Simulation summary

Q: What does PBE give for Cd4SnSiO8 (F-43m)?
A: The average volume per atom is 13.4 Å³/atom.